Task: estimate the r2SCAN with semicore states result for an O atom (bonded to 3 In and 1 Zn at 1.96 to 2.31 Å) in amorphous In-Ga-Zn oxide (In:Ga:Zn = 3:1:2) (defect-free, quenched sample 6) (remark: such values missed their lab check; a learned potential made the glass).
Answer: C_Q (e²qQ/h) of ¹⁷O 2.43 MHz